DFT results

At the r2SCAN level, hexagonal Ce5NiPb3 (P6_3/mcm, hexagonal) shows a (ρλ)_max (worst transport axis) of 82.4 ×10⁻¹⁶ Ω m² and a spin polarization of the current of 36 %.